Computed values

[MACE-MPA-0 (machine-learned potential)] Ta4NbTi (space group F-43m): formation enthalpy = 0.21 eV atom⁻¹